DFT results

CoPtNi [I4mm]; DFT (PBE); calculated band-gap energy: 0.00 eV
Ga₃AlP₃As [R3m], (112̄0) face, film thickness 5.8 Å; DFT (PBE); calculated band-gap energy: 0.35 eV
BiTaO2Se2 [Pm]; PBE0@PBE; calculated band-gap energy: 2.52 eV
CdHgTe2 [P-4m2]; optB88-vdW; calculated band-gap energy: 0.00 eV